DFT results

We ran PET-OMAD-S (machine-learned potential) on GeSi3 (space group P-4m2) (under biaxial strain of +1.5% in the (001) plane) and found that its mean atomic volume is 21 Å^3/atom.

We ran DFT (r2SCAN) on Cu2Mg3Sr (space group P6/mmm) and found that its mean atomic volume is 22 Å^3/atom.